Crystal	Space group	System	Functional	Result
monoclinic hafnium oxide	No. 14	substitutional Zr on the Hf site (ZrHf), electrically neutral	r²SCAN	dNN(Zr–O) 2.05 Å; radial force constant of the shortest Zr–O pair 7.3 eV/Å²; distance between Zr and its 2nd closest neighboring O atom 2.06 Å; Zr–O stretching force constant for the 2nd nearest O atom 6.5 eV/Å²; Zr–O distance (3rd nearest O atom) 2.15 Å; Zr–O bond-stretching force constant k (3rd closest O atom) 4.2 eV/Å²
monoclinic zirconia	-	-	r²SCAN	interatomic distance r between Zr and its 4th–5th closest O atoms 2.17 Å; k_stretch(Zr–O) for the 4th–5th nearest O 3.2 eV/Å²; Zr–O distance (6th nearest O atom) 2.26 Å; Zr–O stretching force constant for the 6th nearest O atom 1.2 eV/Å²; Zr–O distance (7th nearest O atom) 2.26 Å; Zr–O stretching force constant for the 7th nearest O atom -0.1 eV/Å²
alpha-Al2O3	R-3c	Zr on Al's site, charge +1	r²SCAN	radial distance R of the 3 nearest O atoms from Zr 1.98 Å; Zr–O bond-stretching force constant (3 nearest O neighbours) 16.5 eV/Å²; interatomic distance r between Zr and its 4th–6th closest O atoms 2.15 Å; k_stretch(Zr–O) for the 4th–6th nearest O 5.1 eV/Å²
monoclinic gallium oxide	-	substitutional Zr on the Ga site (ZrGa), octahedral Ga site, +1 charge state	HSE	radial distance R of the 2 nearest O atoms from Zr 2.02 Å; Zr–O bond-stretching force constant (2 nearest O neighbours) 11.2 eV/Å²; Zr–O distance (3rd nearest O atom) 2.04 Å; Zr–O bond-stretching force constant k (3rd closest O atom) 9.6 eV/Å²; Zr–O distance (4th nearest O atom) 2.12 Å; Zr–O stretching force constant for the 4th nearest O atom 5.9 eV/Å²